crystal	symmetry	system	theory	result
Al₂In₃N₄Sb	Imm2, orthorhombic	-	GGA-PBEsol	electronic DOS in a window of about ±0.2 eV centered on the Fermi energy 0.191 states/eV per atom
InAlSb2	P3m1	+1.5% biaxial strain in the (11-20) plane	HSE	computed minimum vertical band gap 0.667 eV
Cr3MoRu2	R-3m	-	HSE	aggregate compressional wave velocity VP 6.838 km/s; transverse sound velocity vt of the polycrystalline aggregate 3.575 km/s; Debye temperature (elastic) 510.3 K
MgC2	P42/mnm	+1.6% biaxial strain in the (110) plane	HSE	computed band gap 3.89 eV
RbAu₃Te₂ (rubidium gold telluride)	P3̄m1, trigonal	-	DD-RSH-CAM	computed band gap 2.74 eV
intermetallic Mg₂Sc₂Co	I4/mmm, tetragonal	-	GGA-PBEsol	cell volume per atom 19.6 A^3/atom
Sr₂CuGe (strontium copper germanide)	R3m, rhombohedral	-	OFR2	cell volume per atom 31.7 A^3/atom
Al₂As₄BGa	P3m1, trigonal	-	GGA-PBEsol	elastic constant C44 35.69 GPa; Poisson's ratio (Voigt–Reuss–Hill average) 0.266; empirically estimated Vickers hardness 6.614 GPa; aggregate compressional wave velocity VP 5.580 km/s; transverse sound velocity vt of the polycrystalline aggregate 3.153 km/s; Debye temperature (elastic) 381.8 K
ordered Ga₀.₅Al₀.₅P	P3m1, trigonal	+1% uniaxial strain along [11-20]	PBEsol on HSE06 bands with spin–orbit coupling	one-third of the trace of the electron mobility tensor at 300 K 468.7 cm²/(V s); electron mobility along the stress direction at 300 K 703.6 cm²/(V s); μn (⊥ stress, avg., 300 K) 351.2 cm²/(V s); orientation-averaged mobility of holes at 300 K 233.4 cm²/(V s); μp (⊥ stress, avg., 300 K) 282.1 cm²/(V s)
SrPb₃S₄ (strontium lead sulfide)	R3̄m, rhombohedral	-	DD-RSH-CAM	computed band gap 1.42 eV
stannite Ag₂GeS₄Zn	-	-	LDA	lowest zone-center optical phonon frequency (negative if imaginary) 49.91 cm-1
CCuNTe	R3m, rhombohedral	-	PET-OMat-S+D3(BJ) (machine-learned potential)	bulk elastic modulus 43 GPa